DFT results

crystal	symmetry	system	method	remark	result
half-Heusler BiPtY	-	antimony-on-bismuth substitution (SbBi), 1 in 8	r²SCAN	-	calculated gap between the highest occupied and lowest unoccupied levels 0.000 eV
In3GaSe4	Pm	-	PET-OMat-S+D3(BJ) (machine-learned potential)	-	Hill-averaged shear modulus G_H 15.67 GPa; VRH-averaged elastic modulus E 39.54 GPa
sudburyite (PdSb)	P63/mmc	(11-20) facet, 8.1 Å film	LDA	-	surface formation energy 1.0 J/m²
Pt3SeS5	-	sheet	GGA-PBE	doubtful: the cell and its end members may not have kept one structure	mixing energy relative to isostructural PtSe2 and PtS2 sheets 4.059 meV atom⁻¹
SnGeF4	C2221	-	GGA-PBEsol	-	cell volume per atom 17 Å3/atom
WMo3N4	P-3m1	-	r²SCAN	-	lattice parameter a 2.847 Å; c-axis lattice parameter 11.47 Å
PtNi6	C2/m	-	MACE-MPA-0 (machine-learned potential)	-	min. optical phonon freq. at Γ (imag. as negative) 100.2 cm⁻¹
NiCo2Si6	P-3m1	(11-20) facet, 3.8 Å film	GGA-PBEsol	-	mean nearest-neighbour (NN) spacing 2.280 Å; distance between the top and bottom atomic planes of the slab 2.089 Å; minimum interatomic distance 2.261 Å
hexagonal LaCl3	-	(0001) facet, 8.7 Å film	PW91	-	ionization energy 7.2 eV
Ti4AlSi4Ge3	C2	-	PET-OMat-S (machine-learned potential)	-	formation energy per atom -0.5 eV/atom
Al5P2As3	I-4m2	-	r²SCAN	-	directionally averaged hole effective mass (harmonic mean) 0.336 m0
Hf2PbSrO6	I-42m	-	WC	-	calculated direct band gap 3.424 eV
GaInN2	R-3m	(11-20) facet, 9.4 Å film	optB88-vdW	doubtful: it includes the strain energy of another functional's geometry	surface formation energy 1.4 J/m²
VTi4N5	Immm	(001) facet, 22.2 Å film	PET-MAD-S 1.6 (machine-learned potential)	-	surface formation energy 3.0 J/m²
Al2Ga2Sr	C2/m	(010) facet, 4.4 Å film	GGA-PBE	-	calculated E_g 0.0 eV
HfTiS2Se2	P2/m	-	r²SCAN+D3(BJ)	-	cell volume per atom 22 Å3/atom
CdHgZn2S4	P3m1	neutral Hg vacancy, 32-atom cell	GGA-PBEsol	-	mean radial displacement of the defect's first coordination shell (positive outward) -0.221 Å; largest displacement of a host atom 0.258 Å
NbCuO3	C2/m	(100) facet, 10.2 Å film	rev-vdW-DF2	-	ionization energy 5.8 eV
MgSiO3	C2/m	(100) surface, 6.3 Å film	rigid-ion Morse (force field)	-	surface formation energy 0.9 J/m²
CoZrP2	P4/nmm	(100) surface, 3.6 Å film	GGA-PBE	-	mean nearest-neighbour (NN) spacing 2.292 Å; distance between the top and bottom atomic planes of the slab 2.635 Å; minimum interatomic distance 2.119 Å
C15 V2Zr	Fd-3m	-	vdW-DF-C09	-	density of states within about 0.4 eV of the Fermi energy 1.931 states/eV per atom
MoS2	-	ultrathin sheet	GGA-PBE	-	lattice parameter a 3.182 Å; thickness t measured between outermost atomic centres 3.126 Å
SnSSe	P3m1	ultrathin sheet, 3 layers	PET-OMAD-S+D3(BJ) (machine-learned potential)	-	cleavage energy 0.6 J/m²
W2TaN3	P-6m2	(11-20) facet, 5.8 Å film	GGA-PBE	-	mean nearest-neighbour (NN) spacing 2.097 Å; distance between the top and bottom atomic planes of the slab 4.219 Å; minimum interatomic distance 2.047 Å